Calculated properties

Formula; Space group; System; Method; Remark; Result
B-for-Ga substitution at the (21-30) 180° domain wall of wurtzite-structure GaN; -; IDB* inversion domain boundary, kinks every 2½ unit cells, wall step by motion of these kinks, defect charge 0, 1 defect per 87 Å² of wall; LDA on r2SCAN+rVV10 geometries; not checked against measurements; "binding energy to the wall (positive if they attract) 0.250 eV; size of its energy difference between the two domains 0.000 eV"
HfO2; Pca21; C on O's site next to Si on Hf's site, in its lowest form at each charge; HSE06; "the supercell may bias an open shell's anisotropy; not checked against measurements"; "lowest principal value of the elastic dipole (positive if it expands the crystal) (charge +1, Fermi level at the valence band top) -11.9 eV; middle principal value of the elastic dipole (positive if it expands the crystal) (charge +1, Fermi level at the valence band top) 0.2 eV; highest principal value of the elastic dipole (positive if it expands the crystal) (charge +1, Fermi level at the valence band top) 8.6 eV"
cubic iridium; Fm-3m; nitrogen interstitial at an edge dislocation with Burgers vector b = 1/2⟨110⟩, b = 1/2⟨110⟩, ξ ∥ ⟨112⟩, (111) glide plane, defect repeated periodically every 9.4 Å along the line; GGA-PBEsol; -; "distance from N to its nearest atom (at the core) 1.92 Å; Löwdin charge of N (at the core) -0.60 e; distance of its best site from the core's centre 3.3 Å; excess Voronoi volume of its best site in the clean core 6.2 %"
InGaZnO₄ in a low-density amorphous state at 4.75 g/cm³; -; "O atom (of a hydroxyl; neighbours Ga at 1.97 Å (which has 4 O), In at 2.24 Å (5 O), Zn at 2.31 Å (5 O); H at 0.966 Å; 0.97 Å from the defect) at interstitial H (charge +1; as a hydroxyl; nearest metals Ga at 2.4 Å, In at 2.6 Å, Zn at 2.8 Å, Ga at 3.2 Å and Zn at 3.3 Å)"; r2SCAN with half a core hole; "such values missed their lab check; a learned potential made the glass"; "shift of the onset of the O K-edge absorption (relative to the same atom without the defect) 2.11 eV; shift of the centroid of the O K-edge absorption (relative to the same atom without the defect) 1.05 eV"
diamond cubic elemental silicon; -; H at an interstitial site (Hᵢ), charge 0, spin 1/2, about D3d symmetry, nucleus: Si with 4 Si at 2.35 to 2.36 Å, 4.46 Å from the atom with the most spin, mean of 6 alike; r2SCAN on HSE06 geometries; "this charge is never the stable one; probably depends on the cell's size"; net spin on the atom (in its Voronoi cell) 0.003 electrons
aqueous cleavage of the Ti-N bond of Ti(OOH)(OH)2-NHTi(OH)3 (a cluster model of titanium nitride in peroxide) by HO2⁻ (keeping its O-O bond); -; 1 M etchant, 3 more waters treated explicitly, bond from the metal to the incoming group forms first; ωB97M-V/SMD//B3LYP-D4; "this method missed its lab check; no saddle was found, so a constrained structure stands in for it; includes the metal's uptake of water; the metal may hold too few waters; forms with a further bridge, which can be much lower, were left out"; electronic energy of the first transition state relative to the separated reactants (Ti-O forms) -114.3 kJ/mol
OH-terminated amorphous SiO₂ (4.1 OH nm⁻²); -; "Cl atom (in a molecule with no bond to the surface; bonded to 3 F) of intact adsorbed ClF3, θ = 0.69 nm⁻²"; r2SCAN ΔSCF on r2SCAN+rVV10 geometries; "not checked against measurements; one small patch, and a learned potential made the glass; the surface is metastable, as it has a lower form; less sure, as electrons probably drifted into a level that the hole pulls down; a charge-transfer final state, so the main line may lie higher"; "core-level Cl 2p3/2 binding-energy shift (relative to Cl bonded to 3 F in gaseous ClF3) -1.56 eV; final-state (screening) part of the Cl 2p3/2 shift (relative to Cl bonded to 3 F in gaseous ClF3) -1.58 eV"
wurtzite gallium mononitride; -; O-vacancy pair (O_N–V_Ga), net charge -2 e; r²SCAN; -; "Bader charge of Ga (mean over 3 atoms 2.4 Å from the defect's centre) 1.68 e; Bader charge of N (mean over 3 atoms 2.7 Å from the defect's centre) -1.58 e; Bader charge of Ga (mean over 3 atoms 3.3 Å from the defect's centre) 1.61 e; Bader charge of N (mean over 2 atoms 3.7 Å from the defect's centre) -1.62 e; Bader charge of Ga (mean over 2 atoms 3.8 Å from the defect's centre) 1.61 e; Bader charge of N (mean over 2 atoms 3.9 Å from the defect's centre) -1.62 e"
bare Ru(0001) versus methylated amorphous SiO2 (a model of SiOCH), with 2.8 Si-CH3 and 1.4 OH per nm²; -; "initial uptake of bis(ethylcyclopentadienyl)ruthenium after the inhibitor butanoic acid (100 Pa; a layer with a one-molecule gap in each cell wherever it stays, which leaves SiOCH with none), precursor at 10 Pa"; transition-state theory on optB88-vdW//r2SCAN+rVV10 (no better than guessing on published processes); "r2SCAN+rVV10 missed its lab check on sticking probabilities; first steps on ideal surfaces, not a film's selectivity; one patch of a glass that a learned potential made; the limits are for a further step that takes 1 s or no time; the slab may have a lower form; this approach missed its lab check on selectivity; uptake on Ru(0001) is rough; uptake on SiOCH may be too high"; "lower limit of log10 of the uptake rate on Ru(0001) over that on SiOCH (150 °C) -9.3; upper limit of log10 of the uptake rate on Ru(0001) over that on SiOCH (150 °C) -5.6"
P42/nmc HfO₂ containing 6.25 cation% La, 6.25 cation% Y and compensating vacancies on 3.12% of O sites; -; fully relaxed, single Hf₂₈La₂Y₂O₆₂ SQS; HSE06 on r2SCAN+rVV10 geometries; "the same calculation in r2SCAN+rVV10 missed its lab check; the tetragonal cell is distorted, and is tetragonal only on average"; energy relative to the polar Pca21 phase -2.8 meV per formula unit
gas-phase dissociative electron attachment e⁻ + GeMe3(Me-amd) → GeMe2(Me-amd)⁻ + CH3; -; Me-amd: N,N'-dimethylacetamidinato; r2SCAN-D4//ωB97X-D3(BJ); not checked against measurements; thermochemical threshold energy at 0 K 1.47 eV
one platinum atom incorporated on the molybdenum sublattice of tetragonal MoSi₂ at 1.1 Å below the silicon-terminated (112) face; -; -; rev-vdW-DF2; this method missed its lab check on pure metals; "substitution energy (Pt taken from solid Pt, Mo returned to solid Mo) 0.30 eV; segregation energy (from the like site 5.0 Å deep, negative if this site is favored) -0.99 eV"
perovskite CaHfO3; -; (001) film at -1% biaxial strain, space group P21/m, pseudocubic axes a ≤ b; r2SCAN+rVV10; not checked against measurements; "lattice constant a 3.937 Å; lattice constant b 3.937 Å; lattice constant c 4.005 Å; volume per formula unit 62.03 Å³; mean bond angle at the anions that join octahedra 145.6 degrees; largest deviation of a cell angle from 90° 1.9 degrees"
zinc-blende-type GaN alloyed with Mg and Si at cation fractions of 16.7% and 16.7%, respectively; -; fully relaxed, single Ga₃₂Mg₈Si₈N₄₈ SQS; r2SCAN+rVV10; -; volume per cation site 22.19 Å³
bare Ru(0001); -; "(benzene)(1,3-cyclohexadiene)ruthenium adsorbed on a full inhibitor layer of aniline (bound by aniline → C6H6N* + ½ H2; 1.9 per nm²), less one molecule per cell,, 1.57 nm² cell"; r2SCAN+rVV10; not checked against measurements; molecular adsorption energy (negative if bound) -2.90 eV
Ta((CH₃)₃CN)(N(CH₃)₂)3/SiH₃CH₃ thermal ALD process for TaSi₂ on Si-terminated TaSi₂(10-12); -; doses: 10 Pa for 2 s then 100 Pa for 10 s, with 5 s purges; a mean-field microkinetic model on RPBE//rev-vdW-DF2 (worse than guessing on published processes); "this model missed its lab check; growth from the precursor alone may be false; the model has no sink for the precursor's carbon, so any that stays limits growth; saturation is unsure, as dense layers rebuild the surface; no growth of TaSi2, with solid SiC favoured; that may be false, as this functional puts deposition too far uphill"; "net Si growth per cycle (300 °C) 0.00 atoms/nm²; net Ta growth per cycle (300 °C) 0.00 atoms/nm²; net Si growth per cycle (400 °C) 0.00 atoms/nm²; net Ta growth per cycle (400 °C) 0.00 atoms/nm²"